{"formula": "[Sn(H3SiO4)2(H2O)2](aq)", "case": "seesaw, singlet, ligand bound by 2 O, protonated at O ×6; ligand, in any protonation state: silicate", "xc": "ωB97M-V/SMD//B3LYP-D4 with 12 explicit outer waters", "intrinsic atomic orbital charge summed over the explicit outer waters [e]": 0.22}
{"formula": "Mg_6/TiO2(110) (rutile, clean surface)", "case": "lowest form found, unreacted with the surface", "xc": "rev-vdW-DF2", "remark": "the same calculation in r2SCAN+rVV10 missed its lab check; a larger cell may hold a lower, longer shape; rests on an intact structure that is metastable against reacting with the surface; depends on the slab's thickness", "cluster binding energy per atom vs. separated adatoms on the surface (positive = bound) [eV]": -0.38, "formation energy per atom relative to the bulk metal [eV]": -0.42, "E_bind per atom, free-atom reference (positive = stable) [eV]": 1.80, "reaction energy for dissociation into adsorbed fragments of 4 and 2 atoms [eV]": -1.51, "reaction energy for dissociation into adsorbed fragments of 3 and 3 atoms [eV]": -1.51}
{"formula": "anatase TiO2/HfO2 (001) superlattice", "case": "5 and 1 cation planes in turn, stress-free, space group C2", "xc": "r2SCAN+rVV10", "remark": "not checked against measurements", "average distance from Ti to its bonded neighbors [angstrom]": 1.953, "minimum first-shell bond length R_min of Ti [angstrom]": 1.929, "effective co-ordination number of titanium": 6, "maximum titanium offset with respect to its site in the ideal structure [angstrom]": 0.16, "average distance from Hf to its bonded neighbors [angstrom]": 2.037, "minimum first-shell bond length R_min of Hf [angstrom]": 1.999}
{"formula": "wet-etch reaction in which aqueous HF2⁻ breaks the Ge-Ge bond of germanium modeled as a Ge(OH)2F-GeH3 cluster", "case": "3 further explicit waters, etchant at 1 mol/L, associative path", "xc": "ωB97M-V/C-PCM//B3LYP-D4", "remark": "this method missed its lab check; in ωB97M-V/SMD it lies below a neighboring minimum, so is no barrier from that side", "ΔG(TS4) vs. separated reactants (H transfer, 25 °C) [kJ/mol]": 103.3}
{"formula": "reaction Rh(EtCp)(cod)* → Rh(cod)* + (EtCp)* on Rh(111) precovered with 7.6 O per nm²", "case": "1.57 nm² cell, cod: 1,5-cyclooctadiene", "xc": "r2SCAN+rVV10//rev-vdW-DF2", "remark": "the same calculation in rev-vdW-DF2 missed its lab check on clean surfaces' barriers; the layer has a lower arrangement that the search missed; the layer rearranges into a higher form than its reference, and a lower one may exist; the search may have missed a lower arrangement of the layer; any barrier to entering the layer is left out; the saddle is mainly another motion than the bond's breaking; the slab's lower magnetic state isn't used", "TS energy vs. gas-phase reactant [eV]": -0.60}
{"formula": "wurtzite aluminium nitride", "sg": "No. 186", "case": "substitutional Ti impurity at the Al site complexed with a substitutional Ge impurity at the Al site, charge +1, spin 1/2, about Cs symmetry, nucleus: Al with 4 N at 1.87 to 1.90 Å, 2.97 Å from the atom with the most spin, mean of 2 alike", "xc": "HSE06 hybrid DFT", "remark": "the isotropic part lacks core polarization", "²⁷Al Fermi contact coupling A_iso [MHz]": 4.55, "²⁷Al anisotropic hyperfine constant b (A∥ = a + 2b) [MHz]": 0.68}
{"formula": "Ta", "sg": "Im-3m", "case": "randomly placed Mo atoms on Ta sites, 12.0 per 100 lattice sites, atoms at rest, averaged over directions", "xc": "LDA + Kubo-Greenwood on PBEsol geometries", "remark": "spin-orbit coupling, which is left out, would probably raise it", "electrical resistivity in the T → 0 limit [μΩ·cm]": 7.8, "residual electrical resistivity normalized by defect concentration [μΩ cm per % of sites]": 0.65}
{"formula": "AlCl3 adsorbed on Al-terminated NiAl(100)", "xc": "detailed balance with unit sticking on optB88-vdW//rev-vdW-DF2", "remark": "the same calculation in rev-vdW-DF2 missed its lab check on binding energies", "log10 k_des(200 °C) in s⁻¹": -12.7, "log10 k_des(300 °C) in s⁻¹": -7.7, "log10 k_des(400 °C) in s⁻¹": -4.2}
{"formula": "rhombohedral YOF", "sg": "R-3m", "case": "Pd on Y's site, with the pure elements as reservoirs", "xc": "r2SCAN with HSE06 band edges", "remark": "not checked against measurements", "formation energy with the Fermi level at midgap [eV]": 9.57, "favored charge state for the Fermi level at the gap center [e]": -1}
{"formula": "elemental silicon", "sg": "No. 227", "case": "O substituting for Si at the Lomer dislocation, Burgers vector 1/2⟨110⟩, line along ⟨110⟩, glide plane (001), core structure: 5/7 ring, one defect per 15.4 Å of line", "xc": "r2SCAN meta-GGA", "remark": "this method missed its lab check; the crystal between the cell's cores is strongly sheared", "defect–dislocation binding energy for q = 0, positive for attraction [eV]": 1.61}
{"formula": "non-crystalline HfO2 carrying 6.7 OH per nm² of surface", "case": "O atom (in a molecule with no bond to the surface; bonded to C; one of 6 alike) of intact adsorbed Mo(CO)6, coverage 0.84 per nm²", "xc": "PBEsol ΔSCF on r2SCAN+rVV10 geometries", "remark": "its lab check passed, but had no case like this; one small patch, and a learned potential made the glass", "EB(O 1s) (adsorbate-free surface E_vac = 0, calibrated to one experimental line) [eV]": 538.71, "ΔBE(O 1s) vs. the substrate peak [eV]": 4.19}
{"formula": "copper", "sg": "No. 225", "case": "Mo_Cu–Mo_Cu defect pair, 108-site supercell, 4.41 Å apart, on lattice sites 4.37 Å apart, sharing 2 host neighbours", "xc": "r2SCAN meta-GGA", "remark": "this method missed its lab check on indium's pairs in Cu and Ag; the interaction reaches far, so further shells and periodic images may matter", "binding energy Eb (positive values indicate an attractive interaction) [eV]": 0.163}